Relaxed structures from a DFT study of P on As's site in InAl3As4 (P-43m)

They can include metastable forms and reference structures, such as a clean host or a free molecule. Learned potentials proposed many of the starting structures, and made any amorphous part.

A periodic cell (Al18As23In6P), relaxed in r2SCAN:
48
Lattice="-5.7807 -5.7807 5.7807 -5.7807 5.7807 5.7807 -5.7807 0 -11.5614" pbc="T T T"
As -7.273 -1.493 -10.06
Al -8.666 -0.01 -8.66
As -10.05 -1.525 -7.273
As -7.271 1.508 -7.299
In -11.528 -5.752 -5.753
In -5.787 -0.01 -5.784
Al -8.661 2.892 -5.788
Al -8.702 -2.929 -5.739
P -10.054 -4.272 -4.279
As -13.049 -1.523 -4.274
As -7.292 -1.515 -4.276
As -10.056 1.506 -4.28
Al -11.516 -2.929 -2.928
Al -14.439 -0.008 -2.895
Al -8.67 0 -2.895
Al -2.888 0.004 -2.887
Al -11.565 2.893 -2.888
As -7.294 -4.277 -1.52
As -15.833 -1.494 -1.5
As -10.052 -1.517 -1.519
As -4.276 -1.504 -1.508
As -13.078 1.509 -1.499
As -7.285 1.507 -1.51
As -10.053 4.294 -1.525
Al -8.671 -2.895 -0.004
In -11.563 -0.01 -0.016
In -5.78 0.004 0.002
Al -8.671 2.901 -0.014
As -10.062 -4.276 1.505
As -13.08 -1.489 1.503
As -7.285 -1.51 1.503
As -10.057 1.506 1.488
As -4.271 1.504 1.516
As -7.288 4.28 1.5
Al -14.489 0.045 2.848
Al -11.569 -2.881 2.885
Al -5.775 -2.893 2.889
Al -8.671 0.003 2.881
Al -11.559 2.888 2.885
Al -5.781 2.901 2.892
As -7.275 -4.276 4.283
As -10.054 -1.506 4.27
As -7.286 1.507 4.268
Al -8.669 -2.891 5.782
In -11.563 0.004 5.771
In -5.782 -0.003 5.775
Al -8.662 2.898 5.777
As -10.047 1.504 7.28

A periodic cell (Al18As23In6P, charge +2), relaxed in r2SCAN:
48
Lattice="-5.7807 -5.7807 5.7807 -5.7807 5.7807 5.7807 -5.7807 0 -11.5614" pbc="T T T"
As -7.318 -1.507 -9.967
As -7.415 1.457 -7.197
In -5.692 0.046 -5.836
Al -8.669 -2.8 -5.678
Al -8.759 2.884 -5.719
As -7.135 -1.473 -4.334
As -10.111 1.473 -4.236
P -9.899 -3.791 -3.783
Al -8.597 -0.034 -3.013
Al -11.963 -2.912 -2.914
Al -2.889 0.006 -2.913
Al -5.796 2.88 -2.908
Al -11.553 2.898 -2.841
As -9.873 -1.959 -1.965
As -15.845 -1.483 -1.47
As -4.234 -1.502 -1.516
As -13.122 1.534 -1.474
As -7.289 1.459 -1.544
As -10.011 4.301 -1.54
Al -8.622 2.9 -0.055
Al -8.573 -2.986 -0.039
In -5.767 -0.01 -0.028
In -11.705 0.096 0.112
As -9.976 1.475 1.444
As -10.033 -4.241 1.482
As -13.13 -1.502 1.519
As -7.287 -1.502 1.458
As -4.31 1.497 1.524
As -7.284 4.281 1.493
Al -5.806 -2.879 2.873
Al -8.651 -0.035 2.88
Al -2.979 -0.017 2.939
Al -11.489 2.882 2.868
Al -5.824 2.89 2.897
Al -14.42 0.107 2.967
As -10.07 -1.528 4.236
As -7.321 -4.219 4.282
As -4.319 -1.545 4.319
As -12.905 1.466 4.298
As -7.303 1.494 4.279
In -5.99 5.663 5.68
Al -8.756 -2.889 5.782
In -11.481 -0.054 5.816
In -5.806 -0.003 5.779
Al -8.668 2.886 5.783
As -7.427 -1.43 7.239
As -10.072 1.537 7.299
Al -8.732 0.051 8.692

A periodic cell (Al36As47In12P), relaxed in r2SCAN:
96
Lattice="5.7807 11.5614 5.7807 5.7807 5.7807 -11.5614 -5.7807 11.5614 -5.7807" pbc="T T T"
Al 0.003 14.452 -14.45
As 1.502 15.85 -13.074
Al 2.894 8.671 -11.557
In 0 11.568 -11.561
Al -2.889 14.449 -11.557
Al 2.89 14.46 -11.563
In -0.001 17.346 -11.558
Al 2.895 20.235 -11.558
As 4.297 10.043 -10.059
As -1.501 15.834 -10.055
As 4.282 15.838 -10.058
As 1.514 18.849 -10.051
As 4.285 21.618 -10.057
As 1.513 13.068 -10.047
Al 2.895 5.772 -8.668
Al 5.825 8.634 -8.706
Al 0.004 8.669 -8.67
Al 2.903 11.546 -8.671
Al -2.887 11.552 -8.666
Al -0.003 14.449 -8.657
Al 5.786 14.451 -8.671
Al 2.891 17.334 -8.668
Al 0.005 20.23 -8.669
Al 5.785 20.23 -8.668
Al 2.893 23.114 -8.67
As 4.286 7.29 -7.306
As 7.287 10.043 -7.292
As 1.507 10.053 -7.282
As -1.525 13.07 -7.275
As 4.271 13.072 -7.293
As 1.505 15.837 -7.276
As 7.284 15.838 -7.28
As 4.268 18.852 -7.29
As 1.505 21.617 -7.279
As 7.285 21.617 -7.28
As 4.269 24.633 -7.292
In 0.002 5.787 -5.781
Al -2.888 8.67 -5.777
Al 2.904 8.667 -5.783
In 0.004 11.566 -5.782
In 5.785 11.561 -5.79
Al 2.893 14.449 -5.775
Al 8.681 14.459 -5.778
In -0.009 17.342 -5.777
In 5.782 17.351 -5.78
Al 2.889 20.229 -5.775
In -5.749 11.603 -5.749
Al -2.926 14.415 -5.736
As 1.515 7.287 -4.268
As -1.512 10.07 -4.28
As 4.286 10.056 -4.278
P -4.267 13.064 -4.267
As 1.511 13.068 -4.267
As 7.298 13.067 -4.276
As -1.51 15.824 -4.276
As 4.283 15.837 -4.278
As 10.075 15.849 -4.279
As 1.505 18.847 -4.263
As 7.295 18.847 -4.268
As 4.281 21.616 -4.277
Al 0.004 2.89 -2.887
Al 2.891 5.766 -2.878
Al -0.002 8.68 -2.891
Al -2.921 11.592 -2.922
Al 2.894 11.553 -2.89
Al 5.786 14.448 -2.892
Al 0.003 14.454 -2.885
Al -2.885 17.331 -2.885
Al 2.892 17.333 -2.888
Al 0.002 20.24 -2.881
As 1.503 4.262 -1.484
As -1.514 7.293 -1.514
As 4.269 7.292 -1.509
As 1.506 10.057 -1.5
As -1.521 13.075 -1.521
As 4.271 13.072 -1.512
As 1.506 15.837 -1.496
As 7.286 15.834 -1.501
As -1.51 18.853 -1.51
As 4.27 18.852 -1.511
As 1.503 21.629 -1.487
In -0.002 5.791 -0.002
Al 2.891 8.67 0.006
In -0.007 11.569 -0.008
In 5.783 11.57 0.001
Al 2.894 14.449 0.005
In 0.001 17.349 0
As 1.514 7.283 1.514
As 4.282 10.058 1.502
As 1.512 13.063 1.512
As 7.294 13.066 1.514
As 4.283 15.837 1.504
As 1.512 18.847 1.512
Al 2.898 11.552 2.898
Al 2.892 17.333 2.892
As 4.279 13.072 4.279

A periodic cell (Al18As23In6P), relaxed in HSE06:
48
Lattice="-5.7807 -5.7807 5.7807 -5.7807 5.7807 5.7807 -5.7807 0 -11.5614" pbc="T T T"
As -7.269 -1.487 -10.063
Al -8.666 -0.007 -8.659
As -10.052 -1.523 -7.271
As -7.267 1.504 -7.292
In -11.527 -5.755 -5.756
In -5.786 -0.013 -5.786
Al -8.661 2.893 -5.787
Al -8.702 -2.928 -5.737
P -10.06 -4.277 -4.284
As -13.046 -1.517 -4.277
As -7.289 -1.509 -4.28
As -10.061 1.502 -4.285
Al -11.518 -2.929 -2.928
Al -14.439 -0.005 -2.895
Al -8.671 0.002 -2.894
Al -2.888 0.006 -2.887
Al -11.566 2.892 -2.888
As -7.29 -4.28 -1.513
As -15.835 -1.492 -1.498
As -10.053 -1.514 -1.517
As -4.277 -1.502 -1.505
As -13.074 1.505 -1.492
As -7.281 1.503 -1.503
As -10.054 4.296 -1.523
Al -8.671 -2.894 -0.003
In -11.562 -0.013 -0.019
In -5.778 0.001 0
Al -8.671 2.902 -0.013
As -10.068 -4.28 1.5
As -13.076 -1.483 1.5
As -7.281 -1.504 1.499
As -10.062 1.502 1.483
As -4.277 1.5 1.511
As -7.285 4.286 1.497
Al -14.49 0.048 2.848
Al -11.57 -2.881 2.885
Al -5.777 -2.894 2.889
Al -8.671 0.005 2.881
Al -11.561 2.888 2.885
Al -5.782 2.9 2.892
As -7.271 -4.28 4.29
As -10.055 -1.504 4.272
As -7.282 1.503 4.275
Al -8.669 -2.89 5.783
In -11.562 0.001 5.769
In -5.781 -0.006 5.773
Al -8.662 2.899 5.778
As -10.053 1.5 7.275

A periodic cell (Al18As23In6P, charge +2), relaxed in HSE06 with forces of up to 0.16 eV/Å left:
48
Lattice="-5.7807 -5.7807 5.7807 -5.7807 5.7807 5.7807 -5.7807 0 -11.5614" pbc="T T T"
As -7.325 -1.512 -9.958
As -10.094 -1.551 -7.241
As -7.412 1.45 -7.198
In -5.682 0.05 -5.836
Al -8.67 -2.799 -5.668
Al -8.755 2.883 -5.723
As -7.13 -1.469 -4.336
As -10.104 1.476 -4.238
P -9.893 -3.777 -3.766
Al -8.596 -0.034 -3.017
Al -11.961 -2.91 -2.91
Al -2.893 0.007 -2.912
Al -5.795 2.877 -2.899
Al -11.548 2.897 -2.845
As -9.867 -1.956 -1.963
As -15.841 -1.486 -1.474
As -4.239 -1.506 -1.517
As -13.13 1.547 -1.481
As -7.297 1.458 -1.543
As -10.009 4.301 -1.548
Al -8.622 2.906 -0.056
Al -8.576 -2.993 -0.04
In -5.769 -0.01 -0.03
In -11.729 0.115 0.129
As -9.97 1.474 1.441
As -10.03 -4.236 1.491
As -13.134 -1.51 1.531
As -7.292 -1.505 1.455
As -4.316 1.498 1.522
As -7.286 4.277 1.501
Al -5.8 -2.875 2.866
Al -8.65 -0.035 2.881
Al -2.987 -0.013 2.938
Al -11.486 2.879 2.862
Al -5.822 2.887 2.9
Al -14.419 0.112 2.966
As -10.064 -1.529 4.238
As -7.32 -4.213 4.272
As -12.901 1.466 4.297
As -7.307 1.496 4.281
In -6.013 5.639 5.657
Al -8.755 -2.895 5.783
In -11.482 -0.058 5.817
In -5.8 0.001 5.776
Al -8.671 2.888 5.785
As -7.421 -1.43 7.23
As -10.068 1.532 7.298
Al -8.727 0.048 8.689

A periodic cell (Al18As23In6P), relaxed in DD-RSH-CAM:
48
Lattice="-5.7807 -5.7807 5.7807 -5.7807 5.7807 5.7807 -5.7807 0 -11.5614" pbc="T T T"
As -7.273 -1.493 -10.06
Al -8.666 -0.01 -8.66
As -10.05 -1.525 -7.273
As -7.271 1.508 -7.299
In -11.528 -5.752 -5.753
In -5.787 -0.01 -5.784
Al -8.661 2.892 -5.788
Al -8.702 -2.929 -5.739
P -10.054 -4.272 -4.279
As -13.049 -1.523 -4.274
As -7.292 -1.515 -4.276
As -10.056 1.506 -4.28
Al -11.516 -2.929 -2.928
Al -14.439 -0.008 -2.895
Al -8.67 0 -2.895
Al -2.888 0.004 -2.887
Al -11.565 2.893 -2.888
As -7.294 -4.277 -1.52
As -15.833 -1.494 -1.5
As -10.052 -1.517 -1.519
As -4.276 -1.504 -1.508
As -13.078 1.509 -1.499
As -7.285 1.507 -1.51
As -10.053 4.294 -1.525
Al -8.671 -2.895 -0.004
In -11.563 -0.01 -0.016
In -5.78 0.004 0.002
Al -8.671 2.901 -0.014
As -10.062 -4.276 1.505
As -13.08 -1.489 1.503
As -7.285 -1.51 1.503
As -10.057 1.506 1.488
As -4.271 1.504 1.516
As -7.288 4.28 1.5
Al -14.489 0.045 2.848
Al -11.569 -2.881 2.885
Al -5.775 -2.893 2.889
Al -8.671 0.003 2.881
Al -11.559 2.888 2.885
Al -5.781 2.901 2.892
As -7.275 -4.276 4.283
As -10.054 -1.506 4.27
As -7.286 1.507 4.268
Al -8.669 -2.891 5.782
In -11.563 0.004 5.771
In -5.782 -0.003 5.775
Al -8.662 2.898 5.777
As -10.047 1.504 7.28

A periodic cell (Al18As23In6P, charge +2), relaxed in DD-RSH-CAM with forces of up to 0.11 eV/Å left:
48
Lattice="-5.7807 -5.7807 5.7807 -5.7807 5.7807 5.7807 -5.7807 0 -11.5614" pbc="T T T"
As -7.322 -1.51 -9.957
As -10.093 -1.554 -7.24
As -7.418 1.449 -7.196
In -5.682 0.051 -5.837
Al -8.672 -2.804 -5.665
Al -8.756 2.885 -5.721
As -7.13 -1.47 -4.336
As -10.104 1.476 -4.236
P -9.902 -3.78 -3.767
Al -8.599 -0.036 -3.015
Al -11.968 -2.912 -2.912
Al -2.893 0.008 -2.91
Al -5.798 2.879 -2.9
Al -11.549 2.896 -2.843
As -9.87 -1.961 -1.969
As -10.008 4.301 -1.55
As -15.841 -1.483 -1.472
As -4.238 -1.507 -1.518
As -13.129 1.545 -1.477
As -7.298 1.459 -1.544
Al -8.623 2.906 -0.057
Al -8.579 -2.989 -0.041
In -5.769 -0.009 -0.03
In -11.712 0.097 0.111
As -9.971 1.472 1.438
As -10.029 -4.234 1.493
As -13.133 -1.507 1.528
As -7.292 -1.505 1.455
As -4.314 1.499 1.524
As -7.288 4.276 1.502
Al -5.8 -2.875 2.867
Al -8.651 -0.034 2.881
Al -2.987 -0.015 2.939
Al -11.485 2.878 2.86
Al -5.821 2.889 2.902
Al -14.421 0.114 2.962
As -10.064 -1.53 4.235
As -7.318 -4.213 4.274
As -12.902 1.467 4.297
As -7.307 1.497 4.28
In -5.997 5.655 5.673
Al -8.756 -2.895 5.782
In -11.482 -0.059 5.818
In -5.8 0.002 5.777
Al -8.669 2.889 5.786
As -7.425 -1.427 7.229
As -10.067 1.534 7.299
Al -8.727 0.049 8.692
